Simulation summary

r2SCAN+rVV10 shifted to the HSE06 gap gives FeK4P2S8 (space group P-1, no. 2) a n(589 nm) at 27° from the a axis of 1.96, a 589 nm refractive index along an indicatrix axis inclined at 39° to b of 2.01 and a n(589 nm) at 42° from c of 2.18.

DFT-r2SCAN gives TiV2 (space group I4/mmm, no. 139) a plasma frequency of 3.80 eV, a vF,rms of 2.89 ×10⁵ m/s, a product of resistivity and mean free path of 10.8 ×10⁻¹⁶ Ω m², a min. plasma freq. of 3.29 eV, a largest principal plasma frequency of 4.03 eV and a ρλ along the most favorable axis of 9.53 ×10⁻¹⁶ Ω m².

r2SCAN+rVV10 gives AgBeBr4K (space group P2_1/m, no. 11) a conduction-band density-of-states effective mass of 0.38 m_e, a conduction band effective density of states Nc at 300 K of 5.9e+18 per cm³, a gap to the next-higher conduction band of 0.63 eV, a hole effective mass mh* of 8.8 m_e, a density of states effective mass of holes of 12 m_e and an effective density of states in the valence band at 300 K of 9.9e+20 per cm³.

DFT-r2SCAN predicts that NiPt5V4 (space group P4/mmm, no. 123) has a K0 of 225 GPa.